- Pt5FeZn4 [P4/mmm]: DFT (LDA) density of states within about 0.2 eV of the Fermi level 0.378 states/eV per atom, spin polarisation near the Fermi level -34.43 %, largest spin moment on one atom 3.040 μB
- InGeP [P3m1]: DFT-r2SCAN density of states within about 0.2 eV of the Fermi level 0.290 states/eV per atom, mean Fermi velocity 10.04 10⁵ m/s, energy relative to the P63mc structure -34.23 meV/atom
- SnHg2STe2 [P3m1]: vdW-DF-cx density of states within about 0.2 eV of the Fermi level 0.044 states/eV per atom
- HfTe2 [P63mc], -1.6% biaxial strain parallel to (0001): DFT (LDA) density of states within about 0.2 eV of the Fermi level 0.297 states/eV per atom